Simulation summary

crystal, space group, system, method, remark, result
PbGe9, "Cm, No. 8", -, PET-OMAD-S (machine-learned potential), -, formation energy 0.08 eV per atom
CSi2, "C2/m, No. 12", "(100) biaxial strain, ε = -1.6%", GFN1-xTB (tight binding), -, "density of states at the Fermi level 0.123 states/eV per atom; energy relative to the unstrained cell 6.532 meV/atom; mean in-plane stress, positive in tension -4.560 GPa"
PbSiGe2, "P3m1, No. 156", "(0001) biaxial strain, ε = +0.75%", PET-MAD-S 1.6 (machine-learned potential), -, "energy relative to the unstrained cell 1.055 meV/atom; mean in-plane stress, positive in tension 0.849 GPa"
HfTi6N7, "I4/mmm, No. 139", "(001) biaxial strain, ε = -2%", PET-OMat-S (machine-learned potential), -, volume 9.7 Å³ per atom
SnPt2S6, -, atomically thin sheet, LDA, -, calculated smallest direct gap 1.743 eV
SbAlN2, "Cm, No. 8", -, PET-OMAD-S (machine-learned potential), -, volume 15.0 Å³ per atom
SrBaPb2S6, "I-42m, No. 121", at 3 GPa, PBEsol, -, change in volume -5.891 %
BaCaHfTiO6, "I-4, No. 82", at 10 GPa, LDA, -, hole mass (harmonic mean over directions) 1.177 m_e
ordered In0.5Al0.5Sb, "P-4m2, No. 115", "(001) biaxial strain, ε = -0.75%", PBE, without LO-TO splitting, highest zone-center phonon frequency 302 cm⁻¹
TiSi2-type RuAl2, -, +2% uniaxial strain parallel to [100], AM05, -, volume 13.8 Å³ per atom
hexagonal Pt2Si, -, "(0001) biaxial strain, ε = +2.4%", r²SCAN, -, density of states within about 0.2 eV of the Fermi level 0.180 states/eV per atom
ordered Ga0.75Al0.25P, "R3m, No. 160", "(0001) biaxial strain, ε = +1.2%", GFN1-xTB (tight binding), -, volume 22.6 Å³ per atom